r2SCAN+rVV10 predicts that InAlSb$_2$ in I$\bar{4}$2d, no. 122 (at a temperature of 600 K) has a third-order anharmonic force in classically sampled thermal configurations as a percent of the harmonic force of 25, a percentage share of four-phonon interactions in the scattering of heat-conducting phonons of 25 and a tunnelling contribution as a percentage of thermal conductivity of 2.
r2SCAN+rVV10 predicts that BaSr$_2$S$_3$ in P$\bar{3}$m1, no. 164 (at a temperature of 600 K) has a third-order anharmonic force in classically sampled thermal configurations as a percent of the harmonic force of 26, a percentage share of four-phonon interactions in the scattering of heat-conducting phonons of 12 and a tunnelling contribution as a percentage of thermal conductivity of 5.
r²SCAN gives La2MgRuO6 in R-3 (at 300 K) a third-order anharmonic force in classically sampled thermal configurations as a percent of the harmonic force of 14, a percentage share of four-phonon interactions in the scattering of heat-conducting phonons of 18 and a tunnelling contribution as a percentage of thermal conductivity of 15.
r²SCAN gives Sr$_2$CaO$_3$ in Fddd, no. 70 (at a temperature of 600 K) a third-order anharmonic force in classically sampled thermal configurations as a percent of the harmonic force of 21 and a percentage share of four-phonon interactions in the scattering of heat-conducting phonons of 12.
r2SCAN+rVV10 gives MnSn$_4$Te$_5$ in I4, no. 79 (at a temperature of 300 K) a third-order anharmonic force in classically sampled thermal configurations as a percent of the harmonic force of 25, a percentage share of four-phonon interactions in the scattering of heat-conducting phonons of 21 and a tunnelling contribution as a percentage of thermal conductivity of 28.
r²SCAN predicts that Ba3TiSn2O9 in P-3m1 (at 600 K) has a third-order anharmonic force in classically sampled thermal configurations as a percent of the harmonic force of 21, a percentage share of four-phonon interactions in the scattering of heat-conducting phonons of 11 and a tunnelling contribution as a percentage of thermal conductivity of 21.
r2SCAN+U gives ZnCo$_2$SbO$_6$ in P1, no. 1 (at a temperature of 300 K) a third-order anharmonic force in classically sampled thermal configurations as a percent of the harmonic force of 15, a percentage share of four-phonon interactions in the scattering of heat-conducting phonons of 7 and a tunnelling contribution as a percentage of thermal conductivity of 5.
r²SCAN gives Nb$_2$Co$_2$GaBi in I$\bar{4}$2d, no. 122 (at a temperature of 300 K) a third-order anharmonic force in classically sampled thermal configurations as a percent of the harmonic force of 12, a percentage share of four-phonon interactions in the scattering of heat-conducting phonons of 3 and a tunnelling contribution as a percentage of thermal conductivity of 2.
r²SCAN gives FeGa in R$\bar{3}$m, no. 166 (at a temperature of 300 K) a third-order anharmonic force in classically sampled thermal configurations as a percent of the harmonic force of 18, a percentage share of four-phonon interactions in the scattering of heat-conducting phonons of 7 and a tunnelling contribution as a percentage of thermal conductivity of 18.
r²SCAN gives TlPTeO$_5$ in P$\bar{1}$, no. 2 (at a temperature of 300 K) a third-order anharmonic force in classically sampled thermal configurations as a percent of the harmonic force of 13, a percentage share of four-phonon interactions in the scattering of heat-conducting phonons of 20 and a tunnelling contribution as a percentage of thermal conductivity of 23.
r2SCAN+U gives InMoO$_4$ in P2$_1$/c, no. 14 (at a temperature of 300 K) a third-order anharmonic force in classically sampled thermal configurations as a percent of the harmonic force of 15, a percentage share of four-phonon interactions in the scattering of heat-conducting phonons of 5 and a tunnelling contribution as a percentage of thermal conductivity of 8.
r²SCAN gives Sr2PdF6 in Cmce (at 300 K) a third-order anharmonic force in classically sampled thermal configurations as a percent of the harmonic force of 21, a percentage share of four-phonon interactions in the scattering of heat-conducting phonons of 14 and a tunnelling contribution as a percentage of thermal conductivity of 10.